Simulation summary

formula & symmetry & theory & remark & net spin moment [μ_B/atom] \\
\hline
NdB$_{12}$ & Fm$\bar{3}$m & DFT-PBE & 4f moments left out & 0.00 \\
BaCuO$_2$ & Cmcm & r²SCAN+rVV10 & - & 0.00 \\
SrGe2 & P63/mmc & DFT-r2SCAN & - & 0.00 \\
Rb$_2$Li$_2$GeO$_4$ & P$\bar{1}$ & DFT-r2SCAN & - & 0.00 \\
Hf2O(PO4)2 & C2/m & DFT-r2SCAN & - & 0.00 \\
PrCdSb$_2$ & P4/nmm & r²SCAN+rVV10 & 4f moments left out & 0.00 \\
Rb5IO6 & Cm & DFT-r2SCAN & - & 0.00 \\
Zr6RhPd2 & I4/mcm & DFT-r2SCAN & - & 0.00 \\